Simulation summary

At the SevenNet-l3i5 (machine-learned potential) level, Ga8P7As [R3] (+1% biaxial strain in the (0001) plane) shows an energy relative to the unstrained cell of 1.415 meV/atom and a mean in-plane stress, positive in tension of 1.157 GPa. According to MACE-MPA-0 (machine-learned potential), Ba3Ti2SnO9 [Cmmm] (-3% biaxial strain in the (001) plane) has an energy relative to the unstrained cell of 25.24 meV/atom and a mean in-plane stress, positive in tension of -10.67 GPa. At the PET-OMat-S (machine-learned potential) level, a nanosheet of Hf2TiS6 (-1.5% biaxial strain in its plane) shows an energy relative to the unstrained cell of 5.087 meV/atom and a mean in-plane stress, positive in tension of -1.516 N/m. According to SevenNet-0 (machine-learned potential), LaScTa2O8 [Cm] (+1.5% uniaxial strain along [001], other dimensions held) has an energy relative to the unstrained cell of 1.468 meV/atom and a uniaxial stress, positive in tension of 2.238 GPa. According to PBEsol, GeSi2 [Imm2] (+1.6% biaxial strain in the (001) plane, other dimensions held) (remark: doubtful) has an energy relative to the unstrained cell of 6.279 meV/atom. According to rigid-ion Morse (force field), TiSi2O6 [C2] (-2% uniaxial strain along [010]) has an energy relative to the unstrained cell of 1.074 meV/atom and a uniaxial stress, positive in tension of -1.211 GPa. According to PBEsol, NaSbO2 [P4mm] (+2% biaxial strain in the (110) plane, other dimensions held) has an energy relative to the unstrained cell of 4.168 meV/atom. At the PBEsol level, AgCu [P4/mmm] (+1.5% uniaxial strain along [001]) (remark: doubtful: the k-mesh, or the interpolation on it, may be too coarse) shows an energy relative to the unstrained cell of 0.339 meV/atom and a uniaxial stress, positive in tension of 0.940 GPa. At the GFN1-xTB (tight binding) level, WMoS4 [P-6m2] (+2% uniaxial strain along [1-100], other dimensions held) (remark: doubtful: it relaxed to a cell whose proportions differ from the given one's by over 8%) shows an energy relative to the unstrained cell of 3.672 meV/atom and a uniaxial stress, positive in tension of 3.318 GPa. At the PBE+D3(BJ) level, Se [P3121] (+2% biaxial strain in the (0001) plane, other dimensions held) shows an energy relative to the unstrained cell of 2.241 meV/atom and a mean in-plane stress, positive in tension of 0.786 GPa. According to PBE, In2Ga3Al3N8 [Cm] (+0.5% uniaxial strain along [001]) has an energy relative to the unstrained cell of 0.214 meV/atom and a uniaxial stress, positive in tension of 1.219 GPa. At the PBEsol level, KBe2BO3F2 [R-3c] (+2.4% uniaxial strain along [0001]) shows an energy relative to the unstrained cell of 0.324 meV/atom and a uniaxial stress, positive in tension of 0.655 GPa. According to vdW-DF-cx, wurtzite BeTe (-0.75% biaxial strain in the (0001) plane) has an energy relative to the unstrained cell of 1.593 meV/atom and a mean in-plane stress, positive in tension of -1.626 GPa. At the MACE-MPA-0+D3(BJ) (machine-learned potential) level, Hf2ZrSi3N8 [P1] (+2% biaxial strain in the (010) plane) shows an energy relative to the unstrained cell of 7.873 meV/atom and a mean in-plane stress, positive in tension of 5.242 GPa. At the PBEsol level, HgGeO3 [R32] (-2% biaxial strain in the (0001) plane) shows an energy relative to the unstrained cell of 11.57 meV/atom and a mean in-plane stress, positive in tension of -7.766 GPa. At the PET-OMAD-S (machine-learned potential) level, PbFCl-type BaFCl (+1% uniaxial strain along [110], other dimensions held) shows an energy relative to the unstrained cell of 0.478 meV/atom and a uniaxial stress, positive in tension of 0.676 GPa. At the PBEsol level, PbGeCSi [P3m1] (-3.6% biaxial strain in the (0001) plane) shows an energy relative to the unstrained cell of 35.18 meV/atom and a mean in-plane stress, positive in tension of -8.168 GPa. According to Stillinger-Weber (force field), Cd5Zn3SSe7 [R3m] (-2.4% biaxial strain in the (0001) plane) has an energy relative to the unstrained cell of 12.12 meV/atom and a mean in-plane stress, positive in tension of -3.223 GPa. At the EAM (force field) level, MgAu2Al [P63/mmc] (-1% uniaxial strain along [0001]) shows an energy relative to the unstrained cell of 0.689 meV/atom and a uniaxial stress, positive in tension of -1.169 GPa. According to PBEsol, rock-salt CaSe (+3.38% shear strain between [001] and [110]) has an energy relative to the unstrained cell of 2.445 meV/atom and a shear stress of 0.916 GPa. At the PBE level, MgCdHf2O6 [R3] (+2.25% shear strain between [0001] and [11-20]) shows an energy relative to the unstrained cell of 0.894 meV/atom and a shear stress of 0.966 GPa. At the PBE level, α-Si3N4 (+0.5% biaxial strain in the (0001) plane) shows an energy relative to the unstrained cell of 0.731 meV/atom and a mean in-plane stress, positive in tension of 2.347 GPa. At the PBEsol level, Ge3Si3N8 [Cc] (+1% biaxial strain in the (001) plane) shows an energy relative to the unstrained cell of 2.780 meV/atom and a mean in-plane stress, positive in tension of 4.034 GPa. According to PBE+D3(BJ), La2Cl3I3 [Amm2] (+0.75% uniaxial strain along [100]) has an energy relative to the unstrained cell of 0.238 meV/atom and a uniaxial stress, positive in tension of 0.317 GPa.